First-principles data

Q: What does r2SCAN+rVV10 give for Co2Te3 in C2/m?
A: The calculated E_g is 0.00 eV.

Task: estimate the r2SCAN+rVV10 result for GaHF4 in Imma.
Answer: calculated E_g 4.48 eV

Task: estimate the r2SCAN result for Sr6(O2)7 in P-1.
Answer: calculated E_g 0.68 eV

Task: estimate the HSE06 result for AlO(OH) in Pca21.
Answer: calculated E_g 7.88 eV